Simulation summary

full-Heusler MnCo2Sn, Na substituting for Sn (Na(Sn)), 1 out of 8
functional: PBEsol
electronic DOS in a window of about ±0.4 eV centered on the Fermi energy: 0.591 states/eV per atom
spin polarization near the Fermi level: 43.01 %
total spin magnetic moment of the cell: 37.48 μB
maximum site-projected spin moment: 3.051 μB

IrIBr2 (C2)
functional: rVV10
bulk modulus: 25 GPa

TiSn4S9Se (P1)
functional: HSE06+D3(BJ)
calculated largest energy gap near the Fermi level: 0.885 eV
calculated HOMO-LUMO gap: 0.885 eV

Fe2GeO5 (Cmcm), (001) surface, 9.4 Å film
functional: HSE06
remark: doubtful
calculated band gap Eg: 1.88 eV

TiPd12Sn3 (P4/mmm), neutral missing Pd atom (v(Pd)) (site 5 of 5), 32-site supercell, all Δμ = 0 relative to the elemental phases
functional: r²SCAN
E_form: 1.15 eV

SrNiIn4 (Cmcm)
functional: r²SCAN+rVV10
E_f: -0.40 eV per atom

Cs2AgNbSe4 (Fddd), Ti substituting for Nb, 1 in 4
functional: PET-OMat-S (machine-learned potential)
substitution energy E_sub: -0.14 eV

(100) Ag2TeI4 surface (I4/m), t_film = 8.0 Å
functional: LDA
E_vac − E_VBM: 6.10 eV

Hf3Zr2VN6 (P4mm), neutral missing Hf atom (Va(Hf)) (site 3 of 3), 48-atom supercell
functional: HSE06
remark: not the ground state
maximum site-projected spin moment: 2.053 μB

(101) Ba4AgIn surface (P4/mmm), t_film = 15.9 Å
functional: r²SCAN+SOC
remark: doubtful: it includes the strain energy of another functional's geometry
γ_surf: 0.49 J m-2

Ba4Si3GeN8 (P-4)
functional: PBEsol
calculated band gap Eg: 2.19 eV

CsRbAuP (P21/m)
functional: DD-r²SCANH
calculated largest energy gap near the Fermi level: 1.737 eV
calculated HOMO-LUMO gap: 1.737 eV

TiMoSTe3 (P3m1), neutral native Te interstitial (Te(i)), 54-atom supercell
functional: r²SCAN+rVV10
calculated HOMO-LUMO gap: 0.103 eV

OsO2Cl2, I substituting for Cl in a sheet, 1 in 8
functional: PBEsol+SOC
remark: doubtful
E_vac − EF: 6.89 eV

Zr2PdAu3 (P4mm), neutral Pd on the Au site (Pd(Au)) (next to 5 Au and 5 Zr), 24-site supercell, all Δμ = 0 relative to the elemental phases
functional: WC
remark: doubtful: it includes the strain energy of another functional's geometry
E_form: -0.36 eV

L21 TiCu2Al, Re substituting for Cu (Re(Cu)), 6.25% Re substitution
functional: r²SCAN+rVV10
electronic DOS in a window of about ±0.4 eV centered on the Fermi energy: 0.394 states/eV per atom